Calculated properties

With r2SCAN+DMFT on the frontier bands at 600 K, paramagnetic, we obtain for perovskite GdTiO3 (bands: r2scan, kelvin: 600) a paramagnet's gap by DMFT on the frontier bands of 1.7 eV and a paramagnet's lasting local moment along one axis by DMFT on the frontier bands of 1 μB.